1. Au3In2Sc2 (R-3m, no. 166): MACE-MPA-0 (machine-learned potential) (remark: without LO-TO splitting) highest optical phonon frequency at Γ 183 cm⁻¹
2. CaLuZn (I4mm, no. 107): SevenNet-l3i5 (machine-learned potential) formation energy -0.15 eV per atom
3. SrTiSb (I4/mmm): DFT-PBEsol cell volume per atom 26.7 A^3/atom
4. NiO6Sn2Zn (R3, no. 146): DFT-PBEsol theoretical bandgap 0.45 eV